When an O atom (bonded to 1 Ga and 3 Zn; 3.24 Å from the defect) at an O vacancy (charge 0; the missing O was bonded to 2 In and 2 Zn; nearest metals Zn at 1.7 Å, In at 1.9 Å, In at 2.1 Å, Zn at 2.6 Å and Zn at 3.2 Å) in amorphous InGaZnO$_4$ quenched at 270 K/ps is calculated with LAK on r2SCAN geometries (remark: such values missed their lab check; a learned potential made the glass), the NQCC C_Q for ¹⁷O is 2.44 MHz.
We ran r²SCAN on an O atom (bonded to 3 In at 2.07 to 2.14 Å) in amorphous mixed oxide of indium, gallium and zinc in the atomic proportions 2:1:1 (defect-free, melt-quenched sample 3) (remark: such values missed their lab check; a learned potential made the glass) and found that its NQCC C_Q for ¹⁷O is 5.29 MHz and its electric field gradient asymmetry parameter is 0.55.
When an O atom (bonded to 1 Ga and 3 Zn; 2.92 Å from the defect) at an O vacancy holding one H (charge -1; as H on metal; the missing O was bonded to 1 Ga and 3 Zn; nearest metals Ga at 1.5 Å, Zn at 1.7 Å, Zn at 1.8 Å, Zn at 2.0 Å and Ga at 3.3 Å) in amorphous gallium zinc oxide with an atomic Ga:Zn ratio of 1:1 is calculated with LAK on r2SCAN geometries (remark: such values missed their lab check; a learned potential made the glass; metals trap two of the electrons, and in HSE06 such forms are almost never as stable as charge +1), the NQCC C_Q for ¹⁷O is 2.15 MHz.
When an O atom (bonded to 1 In and 2 Ga; 1.65 Å from the defect) at interstitial H (charge +1; as a hydroxyl; nearest metals In at 2.5 Å, Ga at 2.5 Å, In at 2.6 Å, Ga at 3.0 Å and Ga at 3.0 Å) in amorphous In-Ga-Zn oxide (In:Ga:Zn = 1:2:1) is calculated with r²SCAN (remark: such values missed their lab check; a learned potential made the glass; includes a lasting rearrangement of the glass), the NQCC C_Q for ¹⁷O is -2.73 MHz and the electric field gradient asymmetry parameter is 0.53.
We ran LAK on r2SCAN geometries on an O atom (bonded to 4 In; 3.52 Å from the defect) at an O vacancy (charge +2; the missing O was bonded to 3 In and 1 Ga; nearest metals Ga at 2.1 Å, In at 2.2 Å, In at 2.6 Å, In at 2.6 Å and Ga at 3.3 Å) in amorphous indium gallium oxide with an atomic In:Ga ratio of 2:1 (remark: such values missed their lab check; a learned potential made the glass) and found that its NQCC C_Q for ¹⁷O is 2.70 MHz.
We ran r²SCAN on an O atom (bonded to 1 In and 2 Ga; 3.33 Å from the defect) at interstitial H (charge -1; as H on metal; nearest metals Zn at 1.6 Å, Ga at 2.6 Å, Ga at 2.7 Å, Ga at 3.1 Å and Ga at 3.1 Å) in amorphous In-Ga-Zn oxide (In:Ga:Zn = 2:3:1) (remark: such values missed their lab check; a learned potential made the glass; usually not the lowest form at this charge) and found that its NQCC C_Q for ¹⁷O is 4.67 MHz and its electric field gradient asymmetry parameter is 0.65.
When an O atom (bonded to 3 In and 1 Zn; 2.85 Å from the defect) at interstitial H (charge -1; as H on metal; nearest metals In at 1.8 Å, Ga at 2.2 Å, Zn at 2.3 Å, In at 3.1 Å and In at 3.3 Å) in amorphous mixed oxide of indium, gallium and zinc in the atomic proportions 3:1:2 is calculated with LAK on r2SCAN geometries (remark: such values missed their lab check; a learned potential made the glass; usually not the lowest form at this charge), the NQCC C_Q for ¹⁷O is -1.44 MHz.
When an O atom (bonded to 4 In at 2.11 to 2.29 Å) in amorphous mixed oxide of indium, gallium and zinc in the atomic proportions 10:1:1 (defect-free, melt-quenched sample 2) is calculated with HSE06 on r2SCAN geometries (remark: such values missed their lab check; a learned potential made the glass), the NQCC C_Q for ¹⁷O is 2.27 MHz.
We ran r2SCAN with semicore states on an O atom (bonded to 1 Ga and 3 Zn at 1.90 to 2.02 Å) in amorphous mixed oxide of indium, gallium and zinc in the atomic proportions 1:3:6 (defect-free, melt-quenched sample 4) (remark: such values missed their lab check; a learned potential made the glass) and found that its NQCC C_Q for ¹⁷O is -2.49 MHz.
When an O atom (bonded to 2 Ga and 1 Zn; 2.79 Å from the defect) at interstitial H (charge +1; as a hydroxyl; nearest metals Ga at 2.4 Å, In at 2.6 Å, Zn at 2.6 Å, Ga at 2.8 Å and In at 3.1 Å) in amorphous mixed oxide of indium, gallium and zinc in the atomic proportions 3:2:1 is calculated with HSE06 on r2SCAN geometries (remark: such values missed their lab check; a learned potential made the glass), the NQCC C_Q for ¹⁷O is 4.37 MHz.
When an O atom (bonded to 2 In and 2 Zn at 1.97 to 2.15 Å) in amorphous mixed oxide of indium, gallium and zinc in the atomic proportions 4:2:3 (defect-free, melt-quenched sample 6) is calculated with LAK on r2SCAN geometries (remark: such values missed their lab check; a learned potential made the glass), the NQCC C_Q for ¹⁷O is 1.55 MHz.
We ran HSE06 on r2SCAN geometries on an O atom (bonded to 1 In and 2 Zn; to 1 In and 3 Zn without the defect; 3.06 Å from the defect) at an O vacancy holding one H (charge +1; as H on metal; the missing O was bonded to 3 In and 1 Zn; nearest metals Zn at 2.0 Å, In at 2.1 Å, In at 2.2 Å, In at 2.7 Å and Zn at 2.8 Å) in amorphous indium zinc oxide with an atomic In:Zn ratio of 1:3 (remark: such values missed their lab check; a learned potential made the glass) and found that its NQCC C_Q for ¹⁷O is 4.80 MHz.
We ran HSE06 on r2SCAN geometries on an O atom (bonded to 1 Ga and 3 Zn; 2.74 Å from the defect) at an O vacancy holding one H (charge +1; as H on metal; the missing O was bonded to 1 In and 3 Zn; nearest metals Zn at 1.7 Å, Zn at 1.9 Å, In at 2.2 Å, Zn at 2.5 Å and Ga at 3.6 Å) in amorphous mixed oxide of indium, gallium and zinc in the atomic proportions 1:1:4 (remark: such values missed their lab check; a learned potential made the glass) and found that its NQCC C_Q for ¹⁷O is -3.21 MHz.
When an O atom (bonded to 4 In; 3.02 Å from the defect) at interstitial H (charge -1; as a hydroxyl; nearest metals In at 2.6 Å, Ga at 2.7 Å, In at 2.8 Å, In at 2.9 Å and In at 2.9 Å) in amorphous In-Ga-Zn oxide (In:Ga:Zn = 2:2:1) is calculated with LAK on r2SCAN geometries (remark: such values missed their lab check; a learned potential made the glass; the structure isn't a minimum in HSE06; metals trap two of the electrons, and in HSE06 such forms are almost never as stable as charge +1; includes a lasting rearrangement of the glass), the NQCC C_Q for ¹⁷O is 1.80 MHz.
We ran HSE06 on r2SCAN geometries on an O atom (bonded to 1 In and 3 Zn; 3.27 Å from the defect) at interstitial H (charge +1; as a hydroxyl; nearest metals Zn at 2.4 Å, Zn at 2.4 Å, In at 2.5 Å, Zn at 2.8 Å and In at 2.9 Å) in amorphous mixed oxide of indium, gallium and zinc in the atomic proportions 5:1:6 (remark: such values missed their lab check; a learned potential made the glass) and found that its NQCC C_Q for ¹⁷O is -2.91 MHz.
When an O atom (bonded to 3 In; 3.25 Å from the defect) at an O vacancy (charge 0; the missing O was bonded to 2 In and 1 Ga; nearest metals Ga at 1.6 Å, In at 1.9 Å, In at 2.6 Å, In at 3.5 Å and In at 3.7 Å) in amorphous In-Ga-Zn oxide (In:Ga:Zn = 3:1:1) is calculated with r²SCAN (remark: such values missed their lab check; a learned potential made the glass; it may ionize in a larger cell), the NQCC C_Q for ¹⁷O is 4.09 MHz and the electric field gradient asymmetry parameter is 0.55.
When an O atom (bonded to 1 In, 1 Ga and 1 Zn; 3.07 Å from the defect) at an O vacancy holding one H (charge +1; as H on metal; the missing O was bonded to 3 Ga; nearest metals Ga at 1.8 Å, Ga at 2.0 Å, Ga at 2.1 Å, Ga at 2.8 Å and Ga at 3.4 Å) in amorphous mixed oxide of indium, gallium and zinc in the atomic proportions 1:4:1 is calculated with HSE06 on r2SCAN geometries (remark: such values missed their lab check; a learned potential made the glass), the NQCC C_Q for ¹⁷O is 5.29 MHz.
We ran HSE06 on r2SCAN geometries on an O atom (bonded to 1 In, 1 Ga and 1 Zn; 2.40 Å from the defect) at interstitial H (charge -1; as H on metal; nearest metals Zn at 1.7 Å, Ga at 1.7 Å, Zn at 2.3 Å, Zn at 2.7 Å and Ga at 3.1 Å) in amorphous mixed oxide of indium, gallium and zinc in the atomic proportions 4:1:1 (remark: such values missed their lab check; a learned potential made the glass; usually not the lowest form at this charge) and found that its NQCC C_Q for ¹⁷O is 4.59 MHz.
We ran r²SCAN on an O atom (bonded to 4 In at 2.15 to 2.41 Å) in a-In$_2$O$_3$ (defect-free, melt-quenched sample 2) (remark: such values missed their lab check; a learned potential made the glass) and found that its NQCC C_Q for ¹⁷O is -1.87 MHz and its electric field gradient asymmetry parameter is 0.60.
We ran LAK on r2SCAN geometries on an O atom (bonded to 2 Ga and 1 Zn; 2.94 Å from the defect) at an O vacancy (charge +2; the missing O was bonded to 1 In, 1 Ga and 2 Zn; nearest metals In at 2.4 Å, Zn at 2.5 Å, Zn at 2.8 Å, Ga at 3.0 Å and Ga at 3.3 Å) in amorphous In-Ga-Zn oxide (In:Ga:Zn = 1:3:2) (remark: such values missed their lab check; a learned potential made the glass) and found that its NQCC C_Q for ¹⁷O is -5.02 MHz.
When an O atom (bonded to 3 Ga; 2.72 Å from the defect) at an O vacancy (charge 0; the missing O was bonded to 3 Ga; nearest metals Ga at 1.4 Å, Ga at 1.5 Å, Ga at 2.1 Å, Ga at 3.2 Å and Ga at 3.3 Å) in amorphous Ga-Zn oxide (Ga:Zn = 5:1) is calculated with HSE06 on r2SCAN geometries (remark: such values missed their lab check; a learned potential made the glass), the NQCC C_Q for ¹⁷O is 6.69 MHz.
When an O atom (bonded to 1 In and 2 Ga at 1.85 to 2.10 Å) in amorphous indium gallium oxide with an atomic In:Ga ratio of 1:1 (defect-free, melt-quenched sample 3) is calculated with LAK on r2SCAN geometries (remark: such values missed their lab check; a learned potential made the glass), the NQCC C_Q for ¹⁷O is 5.26 MHz.
We ran r²SCAN on an O atom (bonded to 3 In and 1 Zn; 2.49 Å from the defect) at an O vacancy holding one H (charge -1; as H on metal; the missing O was bonded to 4 In; nearest metals In at 1.9 Å, In at 2.1 Å, In at 2.3 Å, In at 2.6 Å and Zn at 3.1 Å) in amorphous indium zinc oxide with an atomic In:Zn ratio of 1:1 (remark: such values missed their lab check; a learned potential made the glass; it may ionize in a larger cell; metals trap two of the electrons, and in HSE06 such forms are almost never as stable as charge +1) and found that its NQCC C_Q for ¹⁷O is 2.55 MHz and its electric field gradient asymmetry parameter is 0.25.
When an O atom (bonded to 2 In and 1 Ga; 3.20 Å from the defect) at an O vacancy (charge 0; the missing O was bonded to 1 In and 2 Ga; nearest metals Ga at 1.5 Å, In at 1.9 Å, Ga at 2.4 Å, Ga at 2.7 Å and Ga at 3.5 Å) in amorphous indium gallium oxide with an atomic In:Ga ratio of 3:1 is calculated with r²SCAN (remark: such values missed their lab check; a learned potential made the glass), the NQCC C_Q for ¹⁷O is -5.04 MHz and the electric field gradient asymmetry parameter is 0.62.